hydroxylated α-cristobalite SiO$_2$(101) (single silanols, 4.9 OH/nm²), band of the antisymmetric C-H stretch of CH2 bonded to two C (one mode per cell) at the reacting site before the step O-Ru(EtCp)* + N2H4 → O-Ru(NHNH2)* + EtCpH (earlier: Ru(EtCp)(dmpd) binds at O-H and loses dmpd as Hdmpd; dmpd = 2,4-dimethylpentadienyl), 1.6 nm² supercell | rev-vdW-DF2 | mean bond length ⟨r⟩ of the stretching bonds: 1.106 angstrom
amorphous InGaZnO$_4$ surface model (OH coverage = 6.9 nm⁻²), band of the O-H stretch of OH bonded to Hf and In (one mode per cell) at the reacting site after the step O-HfCl3* + H2O → O-HfCl2(OH)* + HCl (earlier: HfCl4 binds at O-H and loses Cl as HCl), 1.2 nm² supercell | rev-vdW-DF2 (remark: one small patch, and a learned potential made the glass; other bonds also changed, which the equation doesn't show; the product may have lower forms) | mean bond length ⟨r⟩ of the stretching bonds: 0.975 angstrom
β-Si$_3$N$_4$(0001) with 6.0 NH$_2$/nm² and 6.0 NH/nm², band of the antisymmetric N-H stretch of weakly hydrogen-bonded NH2 bonded to Si (3 modes per cell) at the reacting site before the step N-H* + Mo(NtBu)2(NMe2)2 → N-Mo(NtBu)2(NMe2)* + HNMe2, 1.5 nm² supercell | r²SCAN+rVV10 | mean bond length ⟨r⟩ of the stretching bonds: 1.011 angstrom | longitudinal interatomic force constant (Cartesian IFC) of the bond: 41.8 eV/Å² | hydrogen-bonded H···N separation: 2.24 angstrom
hydroxylated ($\bar{1}$11) face of monoclinic-phase HfO$_2$ with singly coordinated OH at 2.3 nm⁻² and bridging OH at 2.3 nm⁻², band of the Hf-O stretch of OH bonded to Hf (mixed with the torsion of OH bonded to Hf; one mode per cell) at the reacting site before the step OH* + MeSO3H → O3SMe* + H2O, 1.3 nm² supercell | rev-vdW-DF2 | mean bond length ⟨r⟩ of the stretching bonds: 2.050 angstrom
clean Mo(110), band of the C-H stretch of CH bonded to two C and O (one mode per cell) at the reacting site after the step AlMe2(OiPr) → AlMe(OiPr)* + Me*, 1.1 nm² supercell | DFT (PBEsol) (remark: the product may have lower forms) | mean bond length ⟨r⟩ of the stretching bonds: 1.131 angstrom